Compound & Symmetry & Theory & Result \\
\hline
lanthanum osmium oxide (La$_3$Os$_2$O$_{10}$) & C2/m, no. 12 & r2SCAN meta-GGA & m$_e$* (8° from [001]) 7.1 mₑ; electron m* (∥ b) 19 mₑ; CB effective mass m$_e$* at 8° from the a* direction 32 mₑ \\
Fr2PdF5 & P4/mmm & r2SCAN meta-GGA & electron mass parallel to the c-axis 0.27 mₑ \\